First-principles data

tetragonal WSi2, -3.6% (001) biaxial strain, out-of-plane dimension fixed by GGA-PBE -> density of states within about 0.2 eV of the Fermi energy 0.100 states/eV per atom, strain energy E_s 65.83 meV per atom, direction-averaged in-plane stress σ_ip (positive for tension) -23.14 GPa